DFT results

1. tetragonal tantalum orthoborate [I4_1/amd, no. 141], gap: HSE06, wavelength: 589, thickness: 500: r2SCAN meta-GGA computed Kane energy E_P of the lowest direct interband transition 0.09 eV
2. hexagonal ZnKP [P6_3/mmc, no. 194], gap: HSE06, wavelength: 589, thickness: 500: r2SCAN meta-GGA computed Kane energy E_P of the lowest direct interband transition 4.77 eV
3. cubic strontium yttrate [Fd-3m, no. 227], gap: G0W0, wavelength: 589, thickness: 500: r2SCAN meta-GGA computed Kane energy E_P of the lowest direct interband transition 3.92 eV
4. tetragonal Ca3BN3 [P4/mmm, no. 123], gap: HSE06, wavelength: 589, thickness: 500: r2SCAN meta-GGA computed Kane energy E_P of the lowest direct interband transition 0.07 eV